DFT results

| formula | space group | theory | result |
|---|---|---|---|
| monoclinic AgO₈PdS₂ | C2/m | r²SCAN | ΔHf -1.04 eV/atom |
| Sc3Mg3Pd2 | P-62m | r²SCAN | absolute value of eQV_zz/h at the magnesium nucleus 7.45 MHz; frequency of the uppermost Mg NQR line 2.07 MHz; Pd-site Vzz 7.27 ×10²¹ V/m²; EFG asymmetry (Pd) 0.00; absolute value of eQV_zz/h at the palladium nucleus 116 MHz; frequency of the uppermost Pd NQR line 34.8 MHz |